Crystal & Space group & Method & Remark & Result \\
\hline
1L-tin monosulfide/1L-WTeSe & - & r2SCAN+rVV10 with HSE06 band edges & - & conduction band offset ΔE$_c$ (positive if lower in WTeSe) 0.889 eV \\
GaAs/In0.1875Ga0.8125P on GaAs(001) & - & HSE06 with spin–orbit coupling & - & conduction band offset ΔE$_c$ (positive if lower in GaAs) 0.190 eV; valence band offset ΔE$_v$ (positive if lower in In$_{0.1875}$Ga$_{0.8125}$P) 0.354 eV; calculated E$_g$(GaAs) 1.30 eV; calculated E$_g$(In$_{0.1875}$Ga$_{0.8125}$P) 1.85 eV \\
Fm-3m Pt(100) on P4/nmm WO3(001) & - & r2SCAN+rVV10 with HSE06 band edges & this method failed a lab check: a barrier's change between two metals on one substrate & n-type Schottky barrier height -0.295 eV; p-type Schottky barrier height 1.96 eV \\
Fm-3m TbAs(100) on Pbam Bi2Al4O9(100) & - & r2SCAN+rVV10 & - & minimum interfacial distance 3.21 Å; dipole-induced potential shift at the interface -0.0785 eV \\
Co1 Ni3 Si4 & Pm & r²SCAN & - & volume 12 Å³ per atom \\
film of lead(111) on yttrium fluoride (111) & - & r2SCAN+rVV10 & - & interfacial spacing d 2.50 Å \\
film of PdCoO$_2$(0001) (R-3m) on scandium oxysulfide (0001) (P6$_3$/mmc), lattice match 2 & - & r2SCAN+rVV10 & - & minimum interfacial distance 2.06 Å; dipole-induced potential shift at the interface 0.570 eV \\
film of rubidium bromide (100) (Fm-3m) on gadolinium titanate (100) (Fd-3m) & - & r2SCAN+rVV10 & - & interfacial work of separation 0.661 J/m2; minimum interfacial distance 2.61 Å; dipole-induced potential shift at the interface -1.04 eV \\
Fm-3m CoSi2(110) on Fm-3m NiSi2(110), fit 3 & - & r2SCAN+rVV10 & - & interfacial work of separation 3.98 J/m2; minimum interfacial distance 2.24 Å; contact potential difference 0.320 eV \\
Ba1 Cd1 O2 & Pnma & an estimate of the branch point (r2SCAN+rVV10) & - & branch-point energy relative to the valence band maximum 1.72 eV \\
Zn$_2$PN$_3$(100) (Cmc2$_1$) with a potassium(110) (Im-3m) overlayer & - & r2SCAN+rVV10 with HSE06 band edges & this method failed a lab check: a barrier's change between two metals on one substrate & n-type Schottky barrier height 1.64 eV; p-type Schottky barrier height 2.57 eV \\
film of thallium iodide (010) (Cmcm) on germanium(111) (Fd-3m) & - & r2SCAN+rVV10 & - & interfacial work of separation 0.570 J/m2; minimum interfacial distance 2.71 Å; dipole-induced potential shift at the interface -0.845 eV \\
Ba$_3$GeO(010) (Pnma) with a potassium(100) (Im-3m) overlayer & - & r2SCAN+rVV10 with HSE06 band edges & this method failed a lab check: a barrier's change between two metals on one substrate & n-type Schottky barrier height 0.0864 eV; p-type Schottky barrier height 0.494 eV \\
film of titanium dioxide (112) (I4$_1$/amd) on Cu$_3$VS$_4$(100) (P-43m) & - & r2SCAN+rVV10 & - & minimum interfacial distance 1.87 Å \\
film of gold(100) (Fm-3m) on SnF$_3$(100) (Fm-3m) & - & r2SCAN+rVV10 & this method failed a lab check: work of separation & interfacial work of separation 0.344 J/m2 \\
Pm-3m YPt3(100) on R3m InSe(0001) & - & r2SCAN+rVV10 & this method failed a lab check: work of separation & interfacial work of separation 1.16 J/m2 \\
barium zirconate (110) (Pm-3m) with a Sr$_3$SiO(100) (Pnma) overlayer & - & r2SCAN+rVV10 with HSE06 band edges & - & valence band offset ΔE$_v$ (positive if lower in BaZrO$_3$) 4.55 eV; conduction band offset ΔE$_c$ (positive if lower in BaZrO$_3$) 0.554 eV \\
film of zirconium silicate (100) (I4$_1$/amd) on InGaO$_3$(0001) (P6$_3$/mmc) & - & r2SCAN+rVV10 & - & interfacial work of separation 1.08 J/m2; minimum interfacial distance 2.10 Å; dipole-induced potential shift at the interface 1.40 eV \\
film of zinc hexafluorostannate (01-12) (R-3) on Ba$_3$As$_2$O$_8$(0001) (R-3m) & - & r2SCAN+rVV10 & - & interfacial work of separation 0.201 J/m2; minimum interfacial distance 2.80 Å; dipole-induced potential shift at the interface 0.810 eV \\
film of yttrium dodecaboride (100) (Fm-3m) on silicon(100) (Fd-3m) & - & r2SCAN+rVV10 & this method failed a lab check: work of separation & interfacial work of separation 2.80 J/m2 \\
film of zinc(0001) (P6$_3$/mmc) on BaZrN$_2$(001) (P4/nmm) & - & r2SCAN+rVV10 & - & minimum interfacial distance 1.98 Å; dipole-induced potential shift at the interface 2.32 eV \\
film of gallium(010) on yttrium oxide (110) & - & r2SCAN+rVV10 with HSE06 band edges & - & n-type Schottky barrier height 1.79 eV \\
Cmcm ZrSi(010) on Pbcn Rh2S3(100) & - & r2SCAN+rVV10 & - & minimum interfacial distance 2.24 Å; dipole-induced potential shift at the interface -0.425 eV \\
Pnna GeAsSe(001) on P63mc CdSe(11-20) & - & r2SCAN+rVV10 with HSE06 band edges & - & valence band offset ΔE$_v$ (positive if lower in CdSe) 0.0210 eV; conduction band offset ΔE$_c$ (positive if lower in CdSe) 0.841 eV \\
film of Si$_3$Ge(112) (P-4m2) [diamond structure (110)] on hafnium silicate (101) (I4$_1$/amd) & - & r2SCAN+rVV10 & - & interfacial work of separation 0.929 J/m2; minimum interfacial distance 1.73 Å; dipole-induced potential shift at the interface 1.17 eV \\
Ga$_{0.125}$In$_{0.875}$As/In$_{0.4375}$Ga$_{0.5625}$As$_{0.3125}$Sb$_{0.6875}$ interface, strained to InAs$_{0.8125}$Sb$_{0.1875}$ (110) & - & HSE06 with spin–orbit coupling & a layer has next to no gap & conduction band offset ΔE$_c$ (positive if lower in Ga0.125In0.875As) 0.566 eV; valence band offset ΔE$_v$ (positive if lower in In$_{0.4375}$Ga$_{0.5625}$As$_{0.3125}$Sb$_{0.6875}$) -0.398 eV; calculated E$_g$(Ga0.125In0.875As) 0.0370 eV; calculated E$_g$(In$_{0.4375}$Ga$_{0.5625}$As$_{0.3125}$Sb$_{0.6875}$) 0.204 eV \\
Bi(0001) on SrO-ended SrTiO3(001) (cubic perovskite structure) & - & r2SCAN+rVV10 & - & interfacial spacing d 3.45 Å \\
Sr$_3$BiN(110) (Pm-3m) with a calcium magnesium nitride (0001) (P-3m1) overlayer & - & r2SCAN+rVV10 with HSE06 band edges & - & valence band offset ΔE$_v$ (positive if lower in Sr$_3$BiN) -1.45 eV; conduction band offset ΔE$_c$ (positive if lower in Sr$_3$BiN) 1.13 eV \\
RbLuSe$_2$(10-11) (R-3m) with a copper aluminum diselenide (110) (I-42d) overlayer & - & r2SCAN+rVV10 with HSE06 band edges & - & valence band offset ΔE$_v$ (positive if lower in RbLuSe$_2$) -0.117 eV; conduction band offset ΔE$_c$ (positive if lower in RbLuSe$_2$) -0.463 eV \\
film of ditungsten carbide (010) (Pbcn) on niobium disilicide (10-11) (P6$_2$22) & - & r2SCAN+rVV10 & - & interfacial work of separation 4.34 J/m2; minimum interfacial distance 1.93 Å; contact potential difference -0.0378 eV \\
Cd2 Hg1 O3 & C2/m & r²SCAN & - & ρ 8.89 g cm⁻³; energy relative to competing phases 6 meV per atom; crystal binding energy relative to isolated atoms 2.84 eV atom⁻¹ \\
GaSb$_{0.0625}$As$_{0.9375}$/In$_{0.125}$Ga$_{0.875}$As$_{0.875}$P$_{0.125}$ interface, strained to AlAs (001) & - & HSE06 with spin–orbit coupling & - & conduction band offset ΔE$_c$ (positive if lower in GaSb0.0625As0.9375) -0.0192 eV; valence band offset ΔE$_v$ (positive if lower in In$_{0.125}$Ga$_{0.875}$As$_{0.875}$P$_{0.125}$) 0.114 eV; calculated E$_g$(GaSb0.0625As0.9375) 1.12 eV; calculated E$_g$(In$_{0.125}$Ga$_{0.875}$As$_{0.875}$P$_{0.125}$) 1.21 eV \\